Task: estimate the SG4 result for Nb4Si4Bi3Sb (I4mm) (remark: doubtful: it includes the strain energy of another functional's geometry).
Answer: excess enthalpy over a mechanical mixture of P4/nmm NbSiSb and P4/nmm NbSiBi 6.409 meV atom⁻¹

Q: What does SG4 give for Nb4Si4BiSb3 (I4mm) (remark: doubtful: it includes the strain energy of another functional's geometry)?
A: The excess enthalpy over a mechanical mixture of P4/nmm NbSiSb and P4/nmm NbSiBi is 6.867 meV atom⁻¹.